{"compound": "Cr1 N1", "space_group": "I4/mmm", "method": "PBEsol", "maximum spin magnetic moment on a single atom [Bohr magnetons]": 2.133, "measured": "Cr1 N1 (phase not stated): ordered moment = 2.36 μB (for Cr, 4.2 K, low-temperature distorted phase, neutron diffraction)"}
{"compound": "S6 Sn2 V1", "space_group": "P-3m1", "system": "+3% [0001] uniaxial strain", "method": "r2SCAN+rVV10", "electronic DOS in a window of about ±0.2 eV centered on the Fermi energy [states/eV per atom]": 0.263, "spin polarization P close to the Fermi level [%]": 95.53, "maximum spin magnetic moment on a single atom [Bohr magnetons]": 1.330}
{"compound": "ZrMoMn2Ru4", "space_group": "R-3m", "system": "+1.5% biaxial strain in the (0001) plane, other dimensions held", "method": "LDA", "magnetization M [μB/atom]": 0.99}
{"compound": "Ga1 O3 Y1", "space_group": "R-3c", "method": "MACE-MPA-0 (machine-learned potential)", "formation enthalpy [eV/atom]": -2.79}